First-principles data

At the DFT-r2SCAN level, Ag_Zn (next to 4 Te) in STe2Zn3 (C222) (1-in-12 replacement) shows a substitution energy of 1.22 eV.
At the vdW-DF3-opt2 level, Sn substituting for Si (site 1 of 2) in Nb3WSi2C6 (P3m1) (1 in 6) (remark: doubtful: it includes the strain energy of another functional's geometry) shows a substitution energy of 1.33 eV.
According to PET-OMat-S (machine-learned potential), Sb_S in CoNa2S2 (Ibam) (1-in-12 replacement) has a substitution energy of 1.84 eV.
According to rVV10, Sb_Se (site 2 of 2) in selenium monosulfide (P212121) (1-in-16 replacement) has a substitution energy of 0.15 eV.